Computed values

MgZn2Cd2Te5 (P1); DFT-PBEsol; V/N: 31.4 A^3/atom
Sc2CoAg (P4/mmm), at 1.5 GPa; DFT-PBEsol; V/N: 16.7 A^3/atom